Experiment gives ZrSi2 (phase not stated) a density of 4.88 g/cm³ (orthorhombic). According to PBEsol, zirconium disilicide in Fddd has a lattice constant a of 5.063 Å, a b lattice parameter of 8.588 Å, a unit cell dimension c of 8.946 Å, a volumetric mass density of 5.034 g/cm^3, an avg. NN distance rNN of 2.647 Å and a separation of the closest pair of atoms of 2.622 Å. At the PBEsol level, the (11-20) surface of MgGeN2 in R-3m (7.4 Å film) shows an E_vac − E_CBM of 3.99 eV. At the PBE0 level, Pb substituting for Al in LaYAl2O6 in R32 (1 in 8) shows a theoretical widest gap in the density of states around EF of 2.519 eV, a theoretical gap between the highest occupied and lowest unoccupied levels of 1.992 eV, a total spin moment ms of the cell of 1 μ_B and a largest atomic spin magnetic moment of 0.161 μ_B. At the HSEsol level, a sheet of InGaTe2 (remark: doubtful) shows an E_vac − E_CBM of 3.98 eV. According to PET-OMAD-S (machine-learned potential), Ga3Al3As2N4 in Cm has a bulk elastic modulus of 134 GPa. According to WC, SrPd2As2 in P4/nmm has a density of states within about 0.2 eV of the Fermi energy of 0.527 states/eV per atom. At the PBEsol level, the neutral silicon vacancy (site 3 of 4) in Ge3Si2 in Cm (30-atom host supercell, Si-rich regime) (remark: doubtful) shows an E_f of 2.93 eV. At the PBE+D3(BJ) level, Cd6SeSTe4 in P3 shows a volume per atom of 32.1 Å³ per atom. According to SevenNet-l3i5 (machine-learned potential), the beryllium telluride(110) surface in F-43m (9.9 Å thin film) has a surface energy γ of 0.36 J/m^2. According to LDA, the (100) surface of NbWO4 in Cmmm (7.0 Å film) has a density of states within about 0.2 eV of the Fermi energy of 0.766 states/eV per atom. According to MACE-MPA-0 (machine-learned potential), the MgHf2O5(001) surface in Cmcm (15.7 Å thin film) has a surface energy γ of 1.62 J/m^2. According to PBE+D4, a freestanding sheet of Bi2Te2Se in R-3m (3 ML) has an E_vac − E_CBM of 4.63 eV. According to PBE, Au4Cu in C2/m has a volume per atom of 16.8 Å³ per atom. At the PBE+D3 level, Si2CO6 in C222 (remark: doubtful) shows a direction-averaged hole mass mh (harmonic mean) of 2.436 m₀. According to PBE, Cu3Zn3P4 in P-43m has a density of states within about 0.4 eV of the Fermi energy of 0.412 states/eV per atom. At the revPBE+D3(BJ) level, a freestanding sheet of BiSbSe3 in R3m (1 ML) (remark: doubtful) shows an ionization potential of 5.52 eV. According to PBEsol, L12 Pd3Au in Pm-3m has a volumetric mass density of 14.18 g/cm^3, an avg. NN distance rNN of 2.775 Å, a lattice constant a of 3.925 Å, an average distance from Pd to its 12 nearest neighbors of 2.775 Å and an average distance from Au to its 12 nearest neighbors of 2.775 Å. As measured, Au3Cu (phase not stated) has a formation enthalpy of -16.1 kJ/mol (298 K). According to PET-MAD-S 1.6 (machine-learned potential), L12 Au3Cu has a formation enthalpy of -0.01 eV atom⁻¹. At the PET-OMat-S (machine-learned potential) level, a neutral N interstitial in rock-salt ZrN in Fm-3m (32-atom cell, Zr-rich) shows an E_f of 6.51 eV. According to PBEsol, substitutional bismuth on the lead site in a sheet of lead iodide (on 1 of 12 sublattice sites) (remark: doubtful) has a total spin moment ms of the cell of 0.500 μ_B and a largest atomic spin magnetic moment of 0.150 μ_B. According to rev-vdW-DF2, HfTa2Nb3N6 in Pm has a theoretical band gap of 0.00 eV. According to LDA, a freestanding sheet of cadmium chloride in R-3m (1 ML) has an ionization potential of 8.30 eV. According to PBEsol, InGaNAs in P3m1 has a density of states within about 0.4 eV of the Fermi energy of 0.090 states/eV per atom. At the PBE level, Pb substituting for Al in CdInAlO4 in R3m (1 in 4) shows a theoretical gap between the highest occupied and lowest unoccupied levels of 0.000 eV. At the MACE-MPA-0 (machine-learned potential) level, the HfTiN2(11-20) surface in P-6m2 (9.1 Å thin film) shows a surface energy γ of 2.32 J/m^2. At the PBE+D3(BJ) level, a freestanding sheet of Sb2SSeTe in R3m (1 ML) shows a cleavage energy Ecl of 0.41 J/m^2. At the PBEsol level, a neutral Mo vacancy in MoRuN2 in P63/mmc (32-atom cell) shows a density of states within about 0.4 eV of the Fermi energy of 0.700 states/eV per atom. According to PBE0, Na2SbNbO6 in R-3 has a theoretical band gap of 4.73 eV. According to MACE-MPA-0 (machine-learned potential), InB5N6 in Cm has a G_VRH of 110.9 GPa, a Young's modulus (Voigt–Reuss–Hill average) of 276.1 GPa and a max. Γ phonon freq. (computed cell) of 1107 cm^-1. According to PBEsol, the Hf3ZrN4(11-20) surface in R-3m (4.8 Å thin film) has a surface energy γ of 3.08 J/m^2. According to MACE-MPA-0+D3(BJ) (machine-learned potential), the bismuth oxyselenide(101) surface in I4/mmm (11.2 Å thin film) has a surface energy γ of 0.72 J/m^2. At the rSCAN level, the hafnium silicate(010) surface in Cmmm (16.4 Å thin film) shows an E_vac − E_CBM of 5.39 eV.